PBEsol predicts that rhombohedral Rb2K2BeAsP (R3m, rhombohedral) (-1% uniaxial strain along [11-20]) has a computed lowest direct bandgap of 0.976 eV.

BLYP gives PtSbTe (Pmn21) a volume per atom of 27 A^3/atom.

r²SCAN+rVV10 gives monoclinic HfTiS2Se2 (C2/m, monoclinic) an a-axis lattice constant of 13.49 angstrom, a b of 3.591 angstrom, a c of 6.219 angstrom, a crystal density of 5.569 g/cm³, a mean nearest-neighbour distance of 2.500 angstrom and a β (conventional cell) of 117.4 °.

RS-DDH gives orthorhombic Na2TlCl3 (Immm, orthorhombic) a computed lowest direct bandgap of 5.470 eV.

LDA gives monoclinic Ba2Cu2HfSe4S (Cm, monoclinic) (remark: doubtful: it includes the strain energy of another functional's geometry) an E_mix (ref. Ba2Cu2HfS5 and Ba2Cu2HfSe5, both C2/m) of 7.799 meV atom⁻¹.

PBEsol gives monoclinic Sr2CdPAs (P21/m, monoclinic) a harmonic mean of the directional hole effective masses of 0.187 m_0, a G_VRH of 18.85 GPa, a Hill Young's modulus EH of 49.69 GPa, a ν (Hill average) of 0.318, a longitudinal sound velocity vl (polycrystalline) of 3.861 km/s and an isotropic aggregate VS of 1.995 km/s.

r²SCAN+D3(BJ) gives rhombohedral silicon phosphide (R-3m, rhombohedral) a lowest zone-center optical phonon frequency (negative if imaginary) of 116.2 cm-1, an average κL at 300 K of 82.49 W/(m K), an in-plane (⊥ c) lattice thermal conductivity at 300 K of 120.9 W/(m K), a lattice thermal conductivity parallel to c (300 K) of 5.621 W/(m K) and a Tr(κL)/3 at 300 K with zero isotopic mass variance of 85.00 W/(m K).

PBEsol predicts that tetragonal RbLiCaSe2 (I-4m2, tetragonal) has a harmonic mean of the directional hole effective masses of 1.489 m_0, a G_VRH of 5.30 GPa, a Hill Young's modulus EH of 14.44 GPa, a C11 of 38.90 GPa and a C12 of 11.15 GPa.

HISS gives Mo2Ru (Cmme) a computed E_gap of 0.0 eV.

HSE06 gives rhombohedral thallium arsenic selenide (R3m, rhombohedral) (at 1 GPa) a computed lowest direct bandgap of 1.119 eV. When Tl3AsSe3 (R3m) at ambient pressure is measured, the band gap is 1.3 eV.

PET-OMat-S+D3(BJ) (machine-learned potential) gives KAsS2 (P-3m1) a C44 of 29.73 GPa, a ν (Hill average) of 0.258, a longitudinal sound velocity vl (polycrystalline) of 5.196 km/s, an isotropic aggregate VS of 2.966 km/s and a Debye temperature ΘD from the average sound velocity of 346.7 K.

HSE06 gives tetragonal La2MgZnN (P4/mmm, tetragonal) (at 4.5 GPa) a computed E_gap of 0.0 eV.